First-principles data

We ran r2SCAN meta-GGA on a (11-2)-oriented surface of Nb2O12Y5 (C2/m) (outermost layer O, subsurface NbO4, O and 2 Y) and found that its computed forbidden gap width at the crystal surface is 0.90 eV.